Crystal; System; Theory; Remark; Result
monoclinic (P21/c) ZrO2 with Ge on 6.25% of the cation sites, with the dopants filling adjacent cation planes in turn, normal to the polar phase's b axis; stress-free, Zr30Ge2O64 cell; r²SCAN+rVV10; not checked against measurements; "shortest edge of the pseudocubic cell 5.129 Å; middle edge of the pseudocubic cell 5.153 Å; longest edge of the pseudocubic cell 5.358 Å"
the gas-phase dissociative ionization e⁻ + YMe2(OH) → YMe(OH)⁺ + CH3 + 2 e⁻; -; ωB97M-V//ωB97X-D3(BJ); not checked against measurements; thermochemical threshold energy at 0 K 8.48 eV
initially clean bixbyite Y2O3(111) after adsorption of 1.5 HF/nm²; removal of one surface atom as H2O(g), cell area 1.94 nm²; HSE06//r²SCAN+rVV10; "not checked against measurements; an upper bound"; removal energy (at the easiest site found, with any ligands taken from the surface) 3.09 eV
the hcp Ru(0001) / 12.3 C atoms per nm² / hcp Ru(0001) junction; listed from the bottom up, close-packed rows parallel; PBEsol + Landauer transport; "the same calculation in r2SCAN missed its lab check on sharp joins of pure metals; an idealized interface"; "specific resistance 0.538 fΩ m²; mean electron reflection probability 47.6 %; Landauer conductance per area 0.8853 ×10¹⁵ S/m²"